Calculated properties

* rhombohedral Ca₂ScBiO₆ [R-3, rhombohedral]: DFT-HSE06 bulk elastic modulus 134 GPa